Simulation summary

[rev-vdW-DF2] CH3C(O)O(ads) on Ru(10-11) (remark: this method missed its lab check): formation energy relative to CH4(g), H2O(g) and H2(g) = 0.81 eV